Calculated properties

compound & symmetry & case & theory & remark & formation energy [eV] \\
\hline
Al2NP & P3m1, #156 & O_i^×, -2% biaxial strain in the (0001) plane of the ordered structure, 36-atom supercell, referenced to the pure elements & LAK & doubtful: it includes the strain energy of another functional's geometry & -2.11 \\
SnSiO4 & Cmmm & neutral Si-on-Sn antisite, 24-atom cell, from the pure elements & DFT-LDA & doubtful: it includes the strain energy of another functional's geometry & -2.28 \\
ordered Zr0.25Ti0.75Si2 & Cm, #8 & V_Si^× (site 4 of 6), 24-atom supercell, referenced to the pure elements & DFT (r2SCAN) & doubtful: it includes the strain energy of another functional's geometry & 1.40 \\
ordered Ga0.5Al1.5O3 & R3, #146 & Ga_Al^× (site 2 of 3), 70-atom supercell, referenced to the pure elements & DFT (r2SCAN) & - & 3.17 \\
spinel In2CdO4 & - & V_O^×, 28-atom supercell, referenced to the pure elements & DFT (PBEsol) & - & 3.70 \\
PdScSb & Imm2, #44 & V_Pd^×, +0.75% biaxial strain in the (110) plane of the ordered structure, 24-atom supercell, referenced to the pure elements & DFT-LDA & doubtful: it includes the strain energy of another functional's geometry & 2.06 \\
YNbC2 & R-3m & neutral Y vacancy, 28-atom cell, from the pure elements & PET-OMat-S (machine-learned potential) & - & 6.19 \\
Li2Se & Immm, #71 & V_Se^×, in-plane strain: +0.5% biaxial, plane: (110), cell size: 24 atoms, μ_Li at the Li-rich limit & SevenNet-l3i5 (machine-learned potential) & - & 0.50 \\
Hg3Cd3Se2STe3 & Cm, #8 & Te_Hg^× (site 2 of 2), 36-atom supercell, referenced to the pure elements & DFT (PBEsol) & - & 1.68 \\
Nb2Ta3TiC3 & Cm, #8 & V_Ta^× (site 3 of 3), 27-atom supercell, referenced to the pure elements & PET-MAD-S 1.6 (machine-learned potential) & - & 4.64 \\
CaNa4CS & P-6m2, #187 & C_S^×, 28-atom supercell, referenced to the pure elements & DFT (PBEsol) & - & 7.80 \\
ordered W0.5Mo0.5Se0.5Te1.5 & P3m1, #156 & Cu_i^×, 24-atom supercell, referenced to the pure elements & rev-vdW-DF2 & - & 1.51 \\
ordered Hf0.5Zr0.5O2 & I4_1/a, #88 & Li_i^×, 24-atom supercell, referenced to the pure elements & r2SCAN+rVV10 & doubtful: it includes the strain energy of another functional's geometry & 1.96 \\
Sn2Si4C3Ge3 & P3m1, #156 & V_Sn^× (4-fold site), 36-atom supercell, referenced to the pure elements & DFT (PBE) & doubtful: it includes the strain energy of another functional's geometry & 4.04 \\
ordered ZnSn0.5Ge0.5O3 & R3, #146 & Li_i^×, 40-atom supercell, referenced to the pure elements & SevenNet-l3i5 (machine-learned potential) & - & -1.07 \\
LiKTe & P4/nmm, #129 & Li_Te^×, referenced to the elemental phases, 24 atoms per supercell, biaxial ε_∥ = +1.5% in (001) & rSCAN & doubtful: it includes the strain energy of another functional's geometry & 5.34 \\